First-principles data

unsupported 6-cation-layer (010) slab cleaved from ferroelectric o-ZrO₂ (Pca21), Al-doped in the second cation plane, 2 Zr replaced and 1 O removed per 2×1 cell of 54 Å², no adsorbates, polar axis c | r²SCAN+rVV10 (remark: not checked against measurements) | mean doping-induced bond-vector change in cation layer 1 from the dopant-side face: 0.34 Å | mean doping-induced bond-vector change in cation layer 2 from the dopant-side face: 0.49 Å | mean doping-induced bond-vector change in cation layer 3 from the dopant-side face: 0.14 Å | mean doping-induced bond-vector change in cation layer 4 from the dopant-side face: 0.04 Å | mean doping-induced bond-vector change in cation layer 5 from the dopant-side face: 0.01 Å | mean doping-induced bond-vector change in cation layer 6 from the dopant-side face: 0.01 Å